Simulation summary

* Ba2UCoS6 (Fm-3m): MGGAC magnetic moment per atom 0.10 μB/atom